DFT results

| formula | space group | method | remark | energy of formation [eV per atom] |
|---|---|---|---|---|
| CsRb<sub>3</sub>Na<sub>2</sub>P<sub>2</sub> | P3m1, #156 | SevenNet-l3i5 (machine-learned potential) | - | -0.24 |
| K2ThSnSe3S | Pm | r2SCAN+D3(BJ)-ATM | doubtful: it includes the strain energy of another functional's geometry | -1.54 |
| Ba<sub>2</sub>LaNbO<sub>6</sub> | C2/m, #12 | DFT-r2SCAN | - | -3.30 |
| K<sub>4</sub>OI<sub>2</sub> | I4/mmm, #139 | AM05 | - | -1.48 |
| Hf<sub>3</sub>TaC<sub>4</sub> | Cmmm, #65 | r2SCAN+rVV10 | - | -1.12 |
| Ag<sub>5</sub>Cu | P4/mmm, #123 | DFT-PBEsol | - | 0.03 |
| Fe<sub>3</sub>CoSn<sub>8</sub> | P422, #89 | DFT-r2SCAN | not the ground state | 0.14 |
| Mo2IrNi | P4/mmm | DFT-HSE06 | doubtful: it includes the strain energy of another functional's geometry | -0.10 |
| ordered Zr<sub>0.5</sub>Ti<sub>1.5</sub>N | Amm2, #38 | PET-MAD-S 1.6 (machine-learned potential) | - | -1.43 |
| BiSb<sub>3</sub>STe<sub>5</sub> | Pm, #6 | rev-vdW-DF2 | - | -0.20 |
| Hg2InAlCl4 | Cm | DFT-r2SCAN | - | -1.14 |
| TiNbSnC | P-6m2, #187 | DFT-PBEsol | - | -0.69 |
| Ag3 Mo1 Ru3 Ta1 | P-6m2 | PET-OMAD-S (machine-learned potential) | - | 0.29 |
| Cu<sub>2</sub>ZrSe<sub>3</sub> | C2/m, #12 | r2SCAN+D3(BJ) | - | -0.87 |
| Zr<sub>3</sub>Mn<sub>2</sub>Pd | P4/mmm, #123 | DFT-HSE06 | - | 0.10 |
| GaAl<sub>2</sub>BP<sub>4</sub> | Pm, #6 | RPA@r2SCAN | - | -0.52 |